{"compound": "fluorinated alpha-Al2O3(0001), 15.3 F/nm²", "system": "reaction Al* + 3 F* + NMe3(g) → Al vacancy + AlF3(NMe3)(g) at a top Al atom (originally bonded to 3 O and 3 F), 1.37 nm² cell", "method": "ωB97M-V//r2SCAN+rVV10", "remark": "not checked against measurements", "energy change of the overall reaction per etched atom [eV]": 2.61}
{"compound": "H interstitial defect in the vicinity of the orthorhombic Hf0.5Zr0.5O2(100)/a-SiO2 interface", "system": "1.4 Å into the amorphous SiO2 from interface 2, bonded to 1 O at charge +1, bonded to 1 Hf + 1 Zr at charge -1", "method": "HSE06", "remark": "one site in one model; shallow levels aren't counted; its depth differs with its charge", "stable charge q for E_F at the VBM of orthorhombic Hf0.5Zr0.5O2 [e]": 1, "stable charge q for E_F at the CBM of orthorhombic Hf0.5Zr0.5O2 [e]": -1}
{"compound": "amorphous InGaZnO4", "system": "In atom (bonded to 5 O; 2.75 Å from the defect) at interstitial H (charge -1; as H on metal; nearest metals In at 1.8 Å, Zn at 2.0 Å, In at 2.2 Å, In at 2.7 Å and Zn at 2.8 Å)", "method": "LAK on r2SCAN geometries", "remark": "such values missed their lab check, which had only other elements; a learned potential made the glass; usually not the lowest form at this charge", "¹¹⁵In NQCC (C_Q) [MHz]": 276}
{"compound": "amorphous SiO2 with 4.1 OH per nm²", "system": "reaction O-H* + benzaldehyde → O-(benzaldehyde·H)*, 1.45 nm² cell", "method": "optB88-vdW//r2SCAN+rVV10", "remark": "not checked against measurements; one patch of a glass that a learned potential made; the slab has a lower form", "reaction energy from the separated reactants to the adsorbed products, with the surface annealed [eV]": -1.01}
{"compound": "short-circuited CoSi2(001)/Hf0.5Zr0.5O2(001)/CoSi2(001) capacitor with a ferroelectric Pca2_1 film and Si-terminated electrodes", "system": "10 cation planes thick, ordered alloy, fluorite-type CoSi2 strained to fit the film, abrupt single-domain model, polarization counted from cubic fluorite", "method": "PBEsol with a finer k-mesh on r2SCAN+rVV10 geometries", "remark": "the same calculation in r2SCAN+rVV10 missed its lab check; the electrode is strained by up to 5.1%; includes any change in the interface's bonding", "change in electron Schottky barrier height on polarization reversal (P away from minus toward the electrode) [eV]": 0.02}
{"compound": "Ti(NH)I4(a) → Ti(NH)I3(a) + I(a) on TiN(100)-N/Ti", "method": "harmonic transition-state theory on r2SCAN+rVV10//rev-vdW-DF2", "remark": "the same calculation in rev-vdW-DF2 missed its lab check on barriers; the barrier may be too low, as DFT didn't follow the whole path", "log10(k_1/s⁻¹), forward step, T = 200 °C": 9.5, "log10(k_1/s⁻¹), forward step, T = 300 °C": 10.0, "log10(k_1/s⁻¹), forward step, T = 400 °C": 10.3, "log10 k_b (s⁻¹ per site, unit coverages) at 300 °C": -0.9}
{"compound": "6R-CaSi2", "space_group": "R-3m, No. 166", "system": "(11-20) top surface, current along [1-100], single crystal with fully diffuse surfaces", "method": "r2SCAN + a Boltzmann size-effect model", "remark": "not checked against measurements; its bulk resistivity comes from a calculation that missed its lab check", "resistivity of a 5 nm wide square wire at 295 K [micro-ohm cm]": 84.9, "resistivity of a 10 nm wide square wire at 295 K [micro-ohm cm]": 56.4, "resistivity of a 20 nm wide square wire at 295 K [micro-ohm cm]": 41.6}
{"compound": "La/Al co-doped SrTiO3 perovskite (1 La replacing Sr and 1 Al replacing Ti per 4 f.u.)", "system": "lowest arrangement found, stress-free", "method": "PBEsol", "remark": "not checked against measurements", "formation energy relative to 0.75 perovskite SrTiO3 + 0.25 perovskite LaAlO3 [meV per formula unit]": 29.1}
{"compound": "NH3 on Ru(0001) with 5.9 preadsorbed N atoms per nm²", "system": "1.02 nm² cell", "method": "RPBE//rev-vdW-DF2", "remark": "the same calculation in rev-vdW-DF2 missed its lab check on clean surfaces", "E_ads (negative if bound) [eV]": -0.92, "adsorption energy difference from the bare surface (positive if weaker) [eV]": -0.28}
{"compound": "Si3N4", "system": "N primary knock-on atom (PKA), β-Si3N4 structure, on a threefold axis, bonded to 3 Si, 182-atom cell at 0 K, kicked about 3° off [11-20], 22° from pointing at a bonded neighbour, on a line that passes 0.2 Å from the N atom 4.8 Å ahead, one trajectory after a recoil of 32.6 eV", "method": "PBEsol on r2SCAN geometries", "remark": "not checked against measurements", "trajectory's peak potential energy above that of the defect-free crystal [eV]": 23.80}
{"compound": "Si(111), with one CH3 on each top Si atom", "system": "recoil ejection of Si(CH3) from the surface, kick along the outward normal to the group Si(CH3) as a whole, which has 3 Si-Si bonds to the surface and whose Si lies 2.30 Å below the highest atom, 1.15 nm² cell at 0 K", "method": "r²SCAN", "remark": "Bader's method divides the host's own bonds unreliably", "QTAIM charge of the kicked Si atom prior to the kick [e]": 0.59, "mean Bader charge ⟨q_Si⟩ of its bonding partners before the recoil [e]": 0.04}
{"compound": "the reaction RuF2* + H* → RuF* + HF* on Ru/Si-terminated CsCl-type RuSi(110)", "method": "rev-vdW-DF2", "remark": "this method puts whole depositions too far uphill", "reaction energy with each species adsorbed separately [eV]": 0.06}